{"formula": "Ag3VTe4", "sg": "Pmn21", "case": "I substituting for Te (site 3 of 3), 1 in 16", "xc": "r2SCAN", "total spin magnetic moment of the cell [μB]": 1.038, "maximum site-projected spin moment [μB]": 1.706}